At the DFT-r2SCAN level, a (100) slab of melilite-type Sr$_{2}$MgGe$_{2}$O$_{7}$ (O termination above Sr, from the bulk band edges) shows a conduction band minimum below the vacuum level of 3.3 eV.

At the r²SCAN+rVV10 level, a (101) slab of C$_{5}$H$_{6}$N$_{3}$NaO$_{7}$ [P2$_{1}$/m] (Na termination above H$_{2}$N, from the bulk band edges) shows a conduction band minimum below the vacuum level of 4.2 eV.

At the DFT-HSE06 level, a (010) slab of ordered Ga$_{0.2}$Al$_{0.8}$Sb [Imm2] (GaSb termination above AlSb, from the bulk band edges) shows a conduction band minimum below the vacuum level of 3.5 eV.

According to r²SCAN+rVV10, a (001) slab of K$_{2}$SnSe$_{3}$ [P$\bar{1}$] (Se termination above K, from the bulk band edges) has a conduction band minimum below the vacuum level of 3.0 eV.